Computed values

- Hf5S3Se5Te2 (space group P3m1): rVV10 formation energy -1.29 eV/atom
- intermetallic Mg₃In₂ (space group P-3m1, trigonal): DFT (LDA) (remark: doubtful: it includes the strain energy of another functional's geometry) formation energy -0.02 eV/atom
- IrNi₂MgB (iridium nickel magnesium boride) (space group P4/mmm, tetragonal), lattice parameters set to IrNi₂InB values: DFT-PBEsol DOS within ~0.2 eV of EF 0.241 states/eV per atom, largest local magnetic moment (spin contribution) 0.000 μB
- intermetallic NbMo₂Pt (space group P4/mmm, tetragonal): DFT-PBEsol lowest zone-centre optic mode frequency (negative when imaginary) 137.5 1/cm